Calculations on the (101) surface of Zr$_2$Ga (space group I4/mcm) (4.2 Å thick film) with PBEsol yield a work function Φ of 3.91 eV. With PET-OMAD-S (machine-learned potential), we obtain for Pb$_{\mathrm{Li}}$ in ScLiSn (space group F-43m) (on 1 of 8 sublattice sites) a substitution energy E$_{sub}$ of 1.18 eV. With PBE, we obtain for Ge substituting for P (site 1 of 6) in TaNbP2 (space group Cm) (8.33% Ge) an average DOS within approximately ±0.4 eV of the Fermi level of 0.272 states/eV per atom. Calculations on O3-sodium cobalt oxide (space group R-3m) with PBEsol yield a volume per atom of 9.3 Å³ per atom.